Computed values

1. amorphous ternary oxide containing indium and zinc in a mole ratio of 2 to 1, In atom (bonded to 5 O; 2.76 Å from the defect) at an O vacancy holding two H (charge 0; as two H on metals; the missing O was bonded to 4 In; nearest metals In at 1.9 Å, In at 2.1 Å, In at 2.4 Å, In at 2.6 Å and In at 3.4 Å): HSE06 on r2SCAN geometries (remark: such values missed their lab check, which had only other elements; a learned potential made the glass) quadrupole coupling constant C_Q of ¹¹⁵In -208 MHz
2. isolated slab with 6 metal-atom layers built from bulk ferroelectric Pca21 HfO₂ in the (001) orientation, polar axis c, 1×2 cell, with 2 × (OH⁻ added on the positive face and H⁺ added on the negative face), doped with 1 Mg for Hf and 1 O vacancy per 52 Å² cell, dopants in the middle layers: one-shot HSE06 on r2SCAN+rVV10 orbitals and geometries (remark: not checked against measurements; the doped film is only metastable; includes a lasting rearrangement of the host; sensitive to the arrangement of H; the k-mesh can miss a band edge) ionisation energy I of the surface with negative bound charge 7.66 eV, electron affinity of the positive polar surface 1.99 eV, EA (negative polar face) 2.23 eV
3. (0001)-oriented AlN with three-quarters of a monolayer of fluorine atoms, referenced to the topmost aluminum layer, C atom (bonded to 3 H and Si, and to Al of the surface; one of 2 alike) of intact adsorbed SiMe3Cl, coverage 1.00 per nm²: PBEsol ΔSCF on r2SCAN+rVV10 geometries (remark: not checked against measurements; the slab has an unscreened polarization field; at best metastable, as a reacted form is lower; a bond of the surface opens) C 1s core-level shift with respect to C bound to 3 H and Si in gaseous trimethylchlorosilane 0.60 eV
4. Cl–Si(111) (one Si–Cl bond per top-layer atom), surface Si atom (bonded to 3 Si, and to Cl of the adsorbate; 2.7 Å below the adsorbate-free surface's top heavy atom) beside reacted ClF3 (split into Cl (on Si), 2 × F (on Si) and Cl2FSi (with Cl2Si from the slab, with no bond to the surface)), coverage 0.87 per nm²: HSE06 ΔSCF on r2SCAN+rVV10 geometries (remark: other products may be lower) Si 2p3/2 core ionization energy (relative to the vacuum level of the surface with no adsorbate, calibrated using one experimental peak) 105.96 eV, ΔBE(Si 2p3/2) vs. the substrate peak 0.73 eV
5. trigonal W₂C in P3̄1m, one F atom captured by the W monovacancy, F next to 3 W and 1 C: r²SCAN shortest F-W interatomic distance 2.08 Å, shortest F-C interatomic distance 2.34 Å, off-center displacement of F from the vacancy at the nearest ideal W site 1.33 Å
6. Ge(100)(2×1) with two Br atoms per dimer (one on each Ge), etch step (*Ge)2(*GeBr)GeBr + HCl(g) → (*Ge)2GeBrCl + *GeHBr (HCl breaking the Ge-Ge dimer bond), 1.28 nm² cell: HSE06-D3(BJ)//r2SCAN+rVV10 with a ωB97M-V cluster correction (remark: not checked against measurements) reactant adsorption energy (negative if bound) -0.17 eV, energy of the product state with respect to the non-interacting reactants 0.46 eV
7. amorphous ternary oxide containing indium and zinc in a mole ratio of 1 to 2, Zn atom (bonded to 4 O; 3.86 Å from the defect) at an O vacancy holding one H (charge -1; as H on metal; the missing O was bonded to 4 Zn; nearest metals Zn at 1.8 Å, Zn at 1.8 Å, Zn at 2.0 Å, Zn at 2.1 Å and Zn at 2.9 Å): r²SCAN (remark: not checked against measurements; a learned potential made the glass; it may ionize in a larger cell; metals trap two of the electrons, and in HSE06 such forms are almost never as stable as charge +1; without the cell's charged background, about 0.2 eV higher per unit of positive charge; with the core hole its sign may differ) initial-state zinc 1s core-electron binding energy minus its mean value in the film without defects 0.46 eV, initial-state Zn 1s core-level binding energy shift relative to the same atom in the defect-free structure 0.09 eV
8. 5-atom Ti nanocluster on a bare rutile TiO₂(110) support, unreacted with the surface: r2SCAN+rVV10 (remark: this method missed its lab check; rests on an intact structure that is metastable against reacting with the surface; depends on the slab's thickness) E(heaped or upright) − E(flat-lying) -0.71 eV
9. amorphous-phase In₂O₃, In atom (bonded to 7 O; to 6 O without the defect; 2.87 Å from the defect) at interstitial H (charge -1; as a hydroxyl; nearest metals In at 2.5 Å, In at 2.7 Å, In at 2.9 Å, In at 2.9 Å and In at 3.1 Å): r²SCAN (remark: such values missed their lab check, which had only other elements; a learned potential made the glass; the structure isn't a minimum in HSE06; it may ionize in a larger cell; metals trap two of the electrons, and in HSE06 such forms are almost never as stable as charge +1) quadrupole coupling constant C_Q of ¹¹⁵In -193 MHz, EFG asymmetry parameter η 0.56
10. sphalerite-type AlN with Mg and Hf occupying 25% and 25% of the cation sublattice, respectively, stress-free, one quasi-random Al24Mg12Hf12N48 cell: LDA (remark: not checked against measurements) total energy relative to the wurtzite structure -20.1 meV per formula unit
11. H₂_ads → 2 H_ads on Ir(211) (CH₂CHCH₂ precoverage = 1.8 nm⁻²), 1.09 nm² cell: optB88-vdW//rev-vdW-DF2 (remark: the same calculation in rev-vdW-DF2 missed its lab check on clean surfaces' barriers; it may split as it lands; the saddle is mainly another motion than the bond's breaking) transition-state energy relative to the adsorbed reactant 0.23 eV
12. HOCl oxidation of the Si–H bond of the Si model cluster Si(SiH₃)₃–H in water, 3 further explicit waters, etchant at 1 mol/L, one-step oxidation: PBE0-D3(BJ)/SMD//B3LYP-D4 (remark: this method missed its lab check; the change with temperature is unreliable; only the oxidant's O transfer was searched, and its Cl transfer may be much faster) log10 of the pseudo-first-order Eyring rate constant per bond in s⁻¹ at 80 °C and 1 mol/L etchant -5.3
13. HfZrO4 in Pc, Al on Hf's site next to F on O's site, polar orthorhombic phase, Hf and Zr in alternate (001) planes, charge +1, spin 1/2, on the O site with 2 Hf and 1 Zr at a mean 2.11 Å, about C1 symmetry, nucleus: O with 2 Zr at 2.04 to 2.16 Å and 1 Hf at 2.05 Å, 2.7 Å from the atom with the most spin: HSE06 (remark: a lower, rearranged state exists) ¹⁷O Fermi contact term -12.2 MHz, anisotropic ¹⁷O hyperfine coupling constant b (A∥ = a + 2b) -7.05 MHz, ¹⁷O NQCC -1.42 MHz, EFG asymmetry parameter η 0.38, N↑ − N↓ in the atom's Voronoi cell 0.039 electrons, s-orbital spin population in the atom's PAW sphere 0.002 electrons
14. amorphous In-Ga-Zn-O (In:Ga:Zn = 5:1:3), O atom (bonded to 4 In; 3.19 Å from the defect) at an O vacancy (charge 0; the missing O was bonded to 2 In and 2 Zn; nearest metals Zn at 1.6 Å, Zn at 1.7 Å, In at 2.0 Å, In at 2.3 Å and Ga at 3.3 Å): r²SCAN (remark: not checked against measurements; a learned potential made the glass; the structure isn't a minimum in HSE06; with the core hole its sign may differ) initial-state oxygen 1s core-electron binding energy minus its mean value in the film without defects 0.07 eV, initial-state O 1s core-level binding energy shift relative to the same atom in the defect-free structure 0.04 eV
15. β-Ga2O3 in C2/m, F on O's site next to Li on Ga's site, charge +2, spin 3/2, on the Ga site with 4 O at a mean 1.84 Å and the O site with 4 Ga at a mean 2.01 Å, about Cs symmetry, nucleus: Li with 1 F at 1.79 Å and 3 O at 1.88 to 1.89 Å, part of the defect, 1.88 Å from the atom with the most spin: PBEsol on HSE06 geometries (remark: the ground state is unsure) ⁷Li Fermi contact coupling A_iso -2.82 MHz, dipolar HFCC A_dip of ⁷Li (A∥ = A_iso + 2A_dip) -0.67 MHz, e²qQ/h for ⁷Li -0.08 MHz, N↑ − N↓ in the atom's Voronoi cell -0.005 electrons
16. Lu-doped polar orthorhombic HfO₂ (Pca2₁) with Lu on 6.25% of cation sites and charge-compensating vacancies on 1.56% of O sites, (111) film at +2% biaxial strain, one quasi-random Hf30Lu2O63 cell: r2SCAN+rVV10 (remark: not checked against measurements) cell parameter a 5.282 Å, b 5.071 Å, unit-cell dimension along the c axis 5.103 Å
17. amorphous In-Ga-Zn-O (In:Ga:Zn = 1:1:2), O atom (bonded to 1 In, 1 Ga and 2 Zn; 2.74 Å from the defect) at an O vacancy holding two H (charge 0; as two H on metals; the missing O was bonded to 2 In and 2 Zn; nearest metals Zn at 1.8 Å, In at 2.2 Å, In at 2.4 Å, Zn at 2.6 Å and Ga at 3.3 Å): r²SCAN (remark: such values missed their lab check; a learned potential made the glass) nuclear quadrupole coupling constant C_Q of ¹⁷O -1.40 MHz, EFG asymmetry parameter η 0.85
18. clean AlAs(110), reaction Zn (adatom) + Al (top layer) → Zn (top layer) + Al (adatom) (incorporation of an adatom), 1.36 nm² cell: r2SCAN+rVV10 (remark: its k-points omit Γ, so the gap may be too wide) highest occupied level of the slab (with Zn as an adatom, relative to vacuum) -5.41 eV, lowest unoccupied level of the slab (with Zn as an adatom, relative to vacuum) -3.79 eV, highest occupied level of the slab (with Zn in the top layer, and the Al atom that it displaced as an adatom nearby, relative to vacuum) -5.42 eV, lowest unoccupied level of the slab (with Zn in the top layer, and the Al atom that it displaced as an adatom nearby, relative to vacuum) -3.70 eV
19. alpha-quartz SiO₂, B–Cu complex (B_Si–Cuᵢ), net spin 1 μB at charge -1 and 0 μB at charge -2, in a metastable form at charge -1: HISS (remark: it has rearranged away from the named sites; one charge is never the lowest (negative U); such values missed their lab check) vertical emission energy for radiative capture of an electron by the defect in charge state -1 2.31 eV, vertical absorption energy for exciting an electron from the defect at charge -2 to the conduction band 4.69 eV, vertical emission energy for radiative capture of a hole by the defect in charge state -2 4.29 eV, vertical photoionization energy for hole emission from charge state -1 6.67 eV
20. gaseous MnCp(CO)(CNMe), name: carbonyl(cyclopentadienyl)(methyl isocyanide)manganese: ωB97M-V//ωB97X-D3(BJ) (remark: not checked against measurements; spin-contaminated) vertical detachment energy (VDE) of the anion 1.54 eV
21. the reaction CH3NH* → CH2NH* + H* on Al/Cu-terminated θ-CuAl2(101): r2SCAN+rVV10//rev-vdW-DF2 (remark: not checked against measurements) energy change of the surface reaction, each species adsorbed on its own 0.52 eV
22. IrSi(011) slab with one Nb atom substituted at the Ir site 0.8 Å below its Si-terminated surface, axes b < a < c: rev-vdW-DF2 height of Nb relative to the top atomic plane of the clean surface -0.70 Å, off-site displacement of Nb 0.28 Å, distance between Nb and the closest Si atom 2.55 Å, distance between Nb and the closest Ir atom 2.65 Å, q_Bader(Nb) 1.15 e, maximum host-atom displacement 0.38 Å
23. amorphous In-Ga-Zn-O (In:Ga:Zn = 1:1:4), O atom (of a hydroxyl; neighbours Ga at 1.92 Å (which has 4 O), Zn at 2.11 Å (5 O), Zn at 2.19 Å (4 O); H at 0.987 Å; 0.99 Å from the defect) at interstitial H (charge -1; as a hydroxyl; nearest metals Ga at 2.5 Å, Zn at 2.6 Å, Zn at 2.6 Å, Zn at 2.9 Å and Ga at 2.9 Å): HSE06 ΔSCF on r2SCAN geometries (remark: a learned potential made the glass; it may ionize in a larger cell; metals trap two of the electrons, and in HSE06 such forms are almost never as stable as charge +1; without the cell's charged background, about 0.2 eV higher per unit of positive charge) ΔBE(O 1s) relative to the O mean in the defect-free film 1.69 eV
24. bare Pt(111), N atom (bonded to 2 C, and to Pt of the surface) of intact adsorbed pyridine, coverage 0.94 per nm²: PBEsol ΔSCF on r2SCAN+rVV10 geometries (remark: not checked against measurements) core-level N 1s binding-energy shift (relative to N bonded to 2 C in gaseous pyridine, after adding the adsorbate-free surface's work function) -0.81 eV